DFT results

formula, symmetry, functional, result
Pd2AsO4, P-1, r²SCAN, rigidity modulus 37.1 GPa; elastic modulus 91.3 GPa; Poisson's ratio σ 0.23; ρ 6.39 g/cm^3; bulk modulus (K) 48.6 GPa; Ranganathan–Ostoja-Starzewski anisotropy index 1.6
triclinic K2B10O14(OH)4·H2O, P-1, r²SCAN, average Bader charge of K 0.91 e; average Bader charge of H 0.65 e; average Bader charge of B 2.43 e; average Bader charge of O -1.58 e
monoclinic La-Ni-Ag compound La2NiAg2, C2/m, r²SCAN, nickel electric field gradient (V_zz) -7.52 ×10²¹ V/m²; (V_xx − V_yy)/V_zz at the Ni site 0.47; magnitude of C_Q(Ni) 29.4 MHz; highest ν_NQR(Ni) 15.3 MHz
La2In8Ga, P4/mmm, r²SCAN, DOS at the Fermi level 0.40 per eV per atom